First-principles data

BiSI (I4/m)
functional: r2SCAN
net magnetic moment: 0.00 μB per atom